DFT results

- gaseous Sn(SiCl3)Cl3⁺, doublet, cation of: trichloro(trichlorosilyl)tin: ωB97X-D3(BJ) stockholder (Hirshfeld) charge on Sn 0.55 e, Hirshfeld charge on the trichlorosilyl ligand 0.56 e, Hirshfeld charge on each terminal Cl atom bonded to the central Sn -0.04 e, Hirshfeld N_α − N_β for the Sn atom 0.23, Hirshfeld spin population on the trichlorosilyl ligand 0.50, Hirshfeld spin population of each monatomic Cl ligand on the central Sn 0.09
- gaseous SnOF2⁺, doublet, cation of: difluorooxotin: ωB97X-D3(BJ) stockholder (Hirshfeld) charge on Sn 1.32 e, stockholder (Hirshfeld) charge on O -0.03 e, Hirshfeld partial charge on each fluorine atom -0.15 e, Hirshfeld N_α − N_β for the Sn atom 0.03, Hirshfeld N_α − N_β for the O atom 0.98, Hirshfeld spin population on each F atom 0.00
- gaseous SnMe2(OH), name: hydroxodimethyltin: ωB97X-D3(BJ) stockholder (Hirshfeld) charge on Sn 0.46 e, min. Hirshfeld charge per Me ligand -0.11 e, most positive methyl ligand charge (Hirshfeld) -0.10 e, Hirshfeld partial charge of the OH fragment -0.25 e, Hirshfeld N_α − N_β for the Sn atom 0.66, minimum Hirshfeld spin population on a single methyl ligand 0.12
- gaseous SnMe(OH)2⁻, singlet, anion of: dihydroxo(methyl)tin: ωB97X-D3(BJ) stockholder (Hirshfeld) charge on Sn 0.07 e, q_Hirshfeld(CH₃) -0.31 e, net Hirshfeld charge per coordinated OH group -0.38 e
- gaseous SnS2⁻, doublet, anion of: tin disulfide: ωB97X-D3(BJ) stockholder (Hirshfeld) charge on Sn 0.13 e, Hirshfeld partial charge on each sulfur atom -0.56 e, Hirshfeld N_α − N_β for the Sn atom 0.44, Hirshfeld spin population on each S atom 0.28
- gaseous SnF4(CO)⁺, doublet, in loosely held pieces, cation of: carbonyltetrafluorotin: ωB97X-D3(BJ) (remark: DFT may falsely share the charge between the ion's pieces) stockholder (Hirshfeld) charge on Sn 1.14 e, lowest Hirshfeld partial charge on any F atom -0.19 e, maximum Hirshfeld atomic charge q_max(F) -0.02 e, Hirshfeld N_α − N_β for the Sn atom 0.02, lowest Hirshfeld spin population among the fluorine atoms 0.00, maximum Hirshfeld net spin (α − β) at any one fluorine centre 0.25
- gaseous SnH2(AsH3), name: (arsine)dihydridotin: ωB97X-D3(BJ) stockholder (Hirshfeld) charge on Sn 0.03 e, Hirshfeld charge on each terminal H atom bonded to the central Sn -0.14 e, Hirshfeld charge on the arsine ligand 0.25 e
- gaseous Sn(allyl)2, name: bis(allyl)tin: ωB97X-D3(BJ) stockholder (Hirshfeld) charge on Sn 0.24 e, least positive Hirshfeld charge on one allyl ligand -0.18 e, most positive Hirshfeld charge on one allyl ligand -0.06 e
- gaseous SnCl2(py), name: dichloro(pyridine)tin: ωB97X-D3(BJ) stockholder (Hirshfeld) charge on Sn 0.32 e, Hirshfeld partial charge on each chlorine atom -0.30 e, Hirshfeld charge on the pyridine ligand 0.29 e
- gaseous SnH2(NH3)⁺, doublet, cation of: amminedihydridotin: ωB97X-D3(BJ) stockholder (Hirshfeld) charge on Sn 0.62 e, Hirshfeld charge on each terminal H atom bonded to the central Sn -0.03 e, Hirshfeld charge on the NH3 ligand 0.43 e, Hirshfeld N_α − N_β for the Sn atom 0.77, Hirshfeld spin population of each monatomic H ligand on the central Sn 0.09, ammine ligand spin population (Hirshfeld) 0.04
- gaseous SnMe2(NH2)⁻, singlet, anion of: amidodimethyltin: ωB97X-D3(BJ) stockholder (Hirshfeld) charge on Sn -0.02 e, min. Hirshfeld charge per Me ligand -0.33 e, most positive methyl ligand charge (Hirshfeld) -0.31 e, q_Hirshfeld(NH2 ligand) -0.35 e
- gaseous SnF(dmamp)⁺, doublet, cation of: (1-dimethylamino-2-methyl-2-propoxo)fluorotin: ωB97X-D3(BJ) stockholder (Hirshfeld) charge on Sn 0.78 e, stockholder (Hirshfeld) charge on F -0.25 e, Hirshfeld charge on the 1-dimethylamino-2-methyl-2-propoxo ligand 0.47 e, Hirshfeld N_α − N_β for the Sn atom 0.57, Hirshfeld N_α − N_β for the F atom 0.10, Hirshfeld spin population on the 1-dimethylamino-2-methyl-2-propoxo ligand 0.33
- gaseous SnCl(OEt)⁺, doublet, cation of: chloro(ethoxo)tin: ωB97X-D3(BJ) stockholder (Hirshfeld) charge on Sn 0.80 e, stockholder (Hirshfeld) charge on Cl -0.12 e, net charge on the OC2H5 ligand from Hirshfeld population analysis 0.32 e, Hirshfeld N_α − N_β for the Sn atom 0.01, Hirshfeld N_α − N_β for the Cl atom 0.01, Hirshfeld ρ_spin(OEt) 0.98
- gaseous Sn(NH2)4⁺, doublet, cation of: tetraamidotin: ωB97X-D3(BJ) stockholder (Hirshfeld) charge on Sn 0.82 e, q_min (Hirshfeld, one amido ligand) -0.06 e, highest sum of Hirshfeld atomic charges within one amido ligand 0.36 e, Hirshfeld N_α − N_β for the Sn atom 0.03, minimum Hirshfeld spin population on a single amido ligand 0.02, max. Hirshfeld spin on one NH2 ligand 0.95
- gaseous SnH(OH)2⁻, singlet, anion of: hydridodihydroxotin: ωB97X-D3(BJ) stockholder (Hirshfeld) charge on Sn 0.00 e, Hirshfeld net atomic charge of the lone H substituent at the central Sn -0.22 e, net Hirshfeld charge per coordinated OH group -0.39 e
- gaseous SnH(CF3)⁺, doublet, cation of: hydrido(trifluoromethyl)tin: ωB97X-D3(BJ) stockholder (Hirshfeld) charge on Sn 0.88 e, stockholder (Hirshfeld) charge on H -0.01 e, total Hirshfeld charge of the CF₃ fragment 0.13 e, Hirshfeld N_α − N_β for the Sn atom 0.56, Hirshfeld N_α − N_β for the H atom 0.09, Hirshfeld-integrated spin density ρ_s on the trifluoromethyl group 0.35
- gaseous SnF4(CO), name: carbonyltetrafluorotin: ωB97X-D3(BJ) stockholder (Hirshfeld) charge on Sn 0.89 e, Hirshfeld partial charge on each fluorine atom -0.26 e, net Hirshfeld charge on coordinated CO 0.15 e
- gaseous SnH2I2⁺, doublet, cation of: dihydridodiiodotin: ωB97X-D3(BJ) stockholder (Hirshfeld) charge on Sn 0.55 e, Hirshfeld partial charge on each hydrogen atom 0.00 e, Hirshfeld partial charge on each iodine atom 0.23 e, Hirshfeld N_α − N_β for the Sn atom 0.01, Hirshfeld spin population on each H atom 0.00, Hirshfeld spin population on each I atom 0.50
- gaseous SnEt⁺, singlet, cation of: ethyltin: ωB97X-D3(BJ) stockholder (Hirshfeld) charge on Sn 0.94 e, Hirshfeld charge of the ethyl ligand 0.05 e
- gaseous SnH3(OMe), name: trihydrido(methoxo)tin: ωB97X-D3(BJ) stockholder (Hirshfeld) charge on Sn 0.50 e, lowest Hirshfeld charge on a terminal H atom bonded to the central Sn -0.08 e, maximum partial charge (Hirshfeld) of any monatomic H ligand on the central Sn -0.07 e, Hirshfeld charge of the OMe group -0.26 e
- gaseous SnF(NH2)3⁺, doublet, cation of: triamidofluorotin: ωB97X-D3(BJ) stockholder (Hirshfeld) charge on Sn 0.89 e, stockholder (Hirshfeld) charge on F -0.26 e, q_min (Hirshfeld, one amido ligand) -0.01 e, highest sum of Hirshfeld atomic charges within one amido ligand 0.40 e, Hirshfeld N_α − N_β for the Sn atom 0.03, Hirshfeld N_α − N_β for the F atom 0.00
- gaseous Sn(tBu)(NMe2)2⁺, singlet, cation of: (tert-butyl)bis(dimethylamido)tin: ωB97X-D3(BJ) stockholder (Hirshfeld) charge on Sn 0.74 e, Hirshfeld charge on the tert-butyl group 0.20 e, Hirshfeld charge q(NMe2) of each dimethylamido ligand 0.03 e
- gaseous SnF4(OH2)⁺, doublet, in loosely held pieces, cation of: aquatetrafluorotin: ωB97X-D3(BJ) (remark: DFT may falsely share the charge between the ion's pieces) stockholder (Hirshfeld) charge on Sn 1.10 e, lowest Hirshfeld partial charge on any F atom -0.20 e, maximum Hirshfeld atomic charge q_max(F) -0.14 e, Hirshfeld N_α − N_β for the Sn atom 0.00, Hirshfeld spin population on each F atom 0.00
- gaseous SnH2(OH)2, name: dihydridodihydroxotin: ωB97X-D3(BJ) stockholder (Hirshfeld) charge on Sn 0.62 e, Hirshfeld charge on each terminal H atom bonded to the central Sn -0.07 e, net Hirshfeld charge per coordinated OH group -0.24 e